Ca5La (P4/mmm) by r2SCAN => absorption cross section per particle volume (C_abs/V) for a small sphere immersed in water, 400 to 700 nm 61 μm²/μm³, absorption cross section per particle volume (C_abs/V) for a small sphere immersed in water, 700 to 1350 nm 6.3 μm²/μm³
MgRhGa₂ (P2₁/c, no. 14) by r2SCAN => absorption cross section per particle volume (C_abs/V) for a small sphere immersed in water, 400 to 700 nm 13 μm²/μm³, absorption cross section per particle volume (C_abs/V) for a small sphere immersed in water, 700 to 1350 nm 5.2 μm²/μm³
Rh₂FeGa (P4/mmm, no. 123) by r2SCAN => absorption cross section per particle volume (C_abs/V) for a small sphere immersed in water, 400 to 700 nm 9.8 μm²/μm³, absorption cross section per particle volume (C_abs/V) for a small sphere immersed in water, 700 to 1350 nm 3.2 μm²/μm³
La₂Mg₄RhAu (Amm2, no. 38) by r2SCAN => absorption cross section per particle volume (C_abs/V) for a small sphere immersed in water, 400 to 700 nm 20 μm²/μm³, absorption cross section per particle volume (C_abs/V) for a small sphere immersed in water, 700 to 1350 nm 5.8 μm²/μm³
ordered Mg₀.₇₅Zn₀.₂₅In₃ (P4/mmm, no. 123) by r2SCAN => absorption cross section per particle volume (C_abs/V) for a small sphere immersed in water, 400 to 700 nm 3.2 μm²/μm³, absorption cross section per particle volume (C_abs/V) for a small sphere immersed in water, 700 to 1350 nm 0.75 μm²/μm³
Sc₃CoRu₂Sn₃ (P-62m, no. 189) by r2SCAN => absorption cross section per particle volume (C_abs/V) for a small sphere immersed in water, 400 to 700 nm 11 μm²/μm³, absorption cross section per particle volume (C_abs/V) for a small sphere immersed in water, 700 to 1350 nm 5.5 μm²/μm³
Y₂GaSi₂ (C2/m, no. 12) by r2SCAN => absorption cross section per particle volume (C_abs/V) for a small sphere immersed in water, 400 to 700 nm 14 μm²/μm³, absorption cross section per particle volume (C_abs/V) for a small sphere immersed in water, 700 to 1350 nm 5.3 μm²/μm³
LaYIn6 (P4/mmm) by r2SCAN => absorption cross section per particle volume (C_abs/V) for a small sphere immersed in water, 400 to 700 nm 15 μm²/μm³, absorption cross section per particle volume (C_abs/V) for a small sphere immersed in water, 700 to 1350 nm 3.5 μm²/μm³
La₄CoSnSb (Cmcm, no. 63) by r2SCAN => absorption cross section per particle volume (C_abs/V) for a small sphere immersed in water, 400 to 700 nm 15 μm²/μm³, absorption cross section per particle volume (C_abs/V) for a small sphere immersed in water, 700 to 1350 nm 6.0 μm²/μm³
Sr₂RuIrSi₂ (P-4m2, no. 115) by r2SCAN => absorption cross section per particle volume (C_abs/V) for a small sphere immersed in water, 400 to 700 nm 22 μm²/μm³, absorption cross section per particle volume (C_abs/V) for a small sphere immersed in water, 700 to 1350 nm 8.5 μm²/μm³
SrLa₂Ag₂ (Cmcm, no. 63) by r2SCAN => absorption cross section per particle volume (C_abs/V) for a small sphere immersed in water, 400 to 700 nm 29 μm²/μm³, absorption cross section per particle volume (C_abs/V) for a small sphere immersed in water, 700 to 1350 nm 5.8 μm²/μm³
ScNiAl₅ (P4/mmm, no. 123) by r2SCAN => absorption cross section per particle volume (C_abs/V) for a small sphere immersed in water, 400 to 700 nm 11 μm²/μm³, absorption cross section per particle volume (C_abs/V) for a small sphere immersed in water, 700 to 1350 nm 5.7 μm²/μm³
YMg₁₁Ni (C2/m, no. 12) by r2SCAN => absorption cross section per particle volume (C_abs/V) for a small sphere immersed in water, 400 to 700 nm 12 μm²/μm³, absorption cross section per particle volume (C_abs/V) for a small sphere immersed in water, 700 to 1350 nm 3.7 μm²/μm³
Mg₄Au₅Sb (P4/mmm, no. 123) by r2SCAN => absorption cross section per particle volume (C_abs/V) for a small sphere immersed in water, 400 to 700 nm 11 μm²/μm³, absorption cross section per particle volume (C_abs/V) for a small sphere immersed in water, 700 to 1350 nm 1.9 μm²/μm³
La₃AgN (Cmcm, no. 63) by r²SCAN+rVV10 => absorption cross section per particle volume (C_abs/V) for a small sphere immersed in water, 400 to 700 nm 29 μm²/μm³, absorption cross section per particle volume (C_abs/V) for a small sphere immersed in water, 700 to 1350 nm 6.2 μm²/μm³
La2CuAu3Zn4 (P-4m2) by r2SCAN => absorption cross section per particle volume (C_abs/V) for a small sphere immersed in water, 400 to 700 nm 27 μm²/μm³, absorption cross section per particle volume (C_abs/V) for a small sphere immersed in water, 700 to 1350 nm 4.0 μm²/μm³
Sc2NiRhIn4 (Amm2) by r2SCAN => absorption cross section per particle volume (C_abs/V) for a small sphere immersed in water, 400 to 700 nm 16 μm²/μm³, absorption cross section per particle volume (C_abs/V) for a small sphere immersed in water, 700 to 1350 nm 6.0 μm²/μm³
Mg₅Zn₂Sn (I4/mcm, no. 140) by r2SCAN => absorption cross section per particle volume (C_abs/V) for a small sphere immersed in water, 400 to 700 nm 10 μm²/μm³, absorption cross section per particle volume (C_abs/V) for a small sphere immersed in water, 700 to 1350 nm 2.4 μm²/μm³
NbRuRhSn (I-4m2, no. 119) by r2SCAN => absorption cross section per particle volume (C_abs/V) for a small sphere immersed in water, 400 to 700 nm 7.4 μm²/μm³, absorption cross section per particle volume (C_abs/V) for a small sphere immersed in water, 700 to 1350 nm 3.1 μm²/μm³
LaAuZn (P-6m2, no. 187) by r2SCAN => absorption cross section per particle volume (C_abs/V) for a small sphere immersed in water, 400 to 700 nm 31 μm²/μm³, absorption cross section per particle volume (C_abs/V) for a small sphere immersed in water, 700 to 1350 nm 4.4 μm²/μm³
TbPdGa (Pnma) by r2SCAN => absorption cross section per particle volume (C_abs/V) for a small sphere immersed in water, 400 to 700 nm 23 μm²/μm³, absorption cross section per particle volume (C_abs/V) for a small sphere immersed in water, 700 to 1350 nm 5.1 μm²/μm³
PdCuZnGa (F-43m) by r2SCAN => absorption cross section per particle volume (C_abs/V) for a small sphere immersed in water, 400 to 700 nm 30 μm²/μm³, absorption cross section per particle volume (C_abs/V) for a small sphere immersed in water, 700 to 1350 nm 0.79 μm²/μm³
Au₂In₂Ga (P2₁/m, no. 11) by r2SCAN => absorption cross section per particle volume (C_abs/V) for a small sphere immersed in water, 400 to 700 nm 12 μm²/μm³, absorption cross section per particle volume (C_abs/V) for a small sphere immersed in water, 700 to 1350 nm 3.3 μm²/μm³
Ni₄Cu₃Si (I4/mmm, no. 139) by r2SCAN => absorption cross section per particle volume (C_abs/V) for a small sphere immersed in water, 400 to 700 nm 21 μm²/μm³, absorption cross section per particle volume (C_abs/V) for a small sphere immersed in water, 700 to 1350 nm 4.4 μm²/μm³